Calculations on Au₂AgCuO₄ [P2₁/m] with BEEF-vdW (remark: doubtful: it includes the strain energy of another functional's geometry) yield a mixing enthalpy with respect to P21/m AgAuO₂ and P21/m CuAuO₂ of 24.05 meV atom⁻¹.